DFT results

r2SCAN run on ScMoO2 (P21/m), no spin finished: volume = 13 Å³ per atom
rev-vdW-DF2 run on 1T-HfTe2 (P-3m1) finished: total magnetic moment per atom = 0.0 μ_B/atom